Computed values

| Compound | Symmetry | System | Method | Remark | Result |
|---|---|---|---|---|---|
| Ti3Ni2Ag3 | P-62m | - | EAM (force field) | - | C44 43.11 GPa; Poisson's ratio from the Hill-averaged bulk and shear moduli 0.349; speed of sound (longitudinal, polycrystalline) 4.677 km/s; polycrystalline shear wave velocity 2.250 km/s; Debye temperature derived from elastic moduli 296.9 K |
| ordered In0.2Al0.8Sb | Imm2 | - | r2SCAN | without LO-TO splitting | ω_max(Γ) 321 cm⁻¹ |
| ordered Sr0.5Ca0.5S | R-3m | - | PET-OMat-S (machine-learned potential) | - | bulk elastic modulus 52 GPa |
| SiO2 | Ibam | -3.6% biaxial strain in the (010) plane | non-SCC DFTB (tight binding) | - | energy difference ΔE with respect to the unstrained lattice 8.442 meV/atom; mean in-plane stress (negative in compression) -2.949 GPa |